DFT results

the zirconium palladium silicide Zr3Pd2Si3 in No. 63 was studied in PBE, where its density ρ equals 6.96 g/cc, its cohesive energy per atom equals 5.93 eV atom⁻¹ and its N(EF) equals 0.39 per eV per atom.
alpha-K2ZnBr4 was studied in r2SCAN+rVV10, where its density ρ equals 3.44 g/cc and its cohesive energy per atom equals 2.95 eV atom⁻¹.
TeSeO4 in No. 4 was studied in r2SCAN+rVV10, where its net magnetization equals 0.00 μB per atom.
LaFeSb2 in P4/nmm was studied in r2SCAN (remark: the magnetic order is undecided), where its net magnetization equals 0.77 μB per atom.
the beryllium cobalt oxide Be3Co2O5 in No. 9 was studied in r2SCAN+U, where its net magnetization equals 0.00 μB per atom.
the rubidium sodium lead selenide RbNaPbSe2 in No. 119 was studied in r2SCAN+rVV10, where its V/N equals 33.2 Å³ per atom.
Within r2SCAN, the potassium tantalum selenide KTaSe3 in No. 186 is found to have a DOS(EF)/(mean DOS on the emptier side) of 0.27 and an average electronic DOS on the emptier side of EF of 0.29 per eV per atom.
the rubidium vanadium oxide RbV2O5 in No. 9 was studied in r2SCAN+U, where its V/N equals 16.6 Å³ per atom.